Simulation summary

YFe2GeSi [I4mm]
functional: PET-OMat-S (machine-learned potential)
remark: without LO-TO splitting
top zone-centre optical mode: 414 cm^-1

NaBiOTe [P4/nmm]
functional: PBEsol
G_Hill: 22.64 GPa
Young's modulus (Voigt–Reuss–Hill average): 59.90 GPa
elastic constant C11: 92.64 GPa
elastic constant C12: 48.26 GPa
elastic constant C13: 36.33 GPa